At the ωB97M-V//ωB97X-D3(BJ) level, gaseous TiCl(OH) (name: chloro(hydroxo)titanium) shows a Ti 3d character of the vertically ionized orbital of 53 %, a Ti 4s character of the vertically ionized orbital of 42 % and a r.m.s. radius of the orbital that loses an electron on vertical ionisation of 1.5 Å.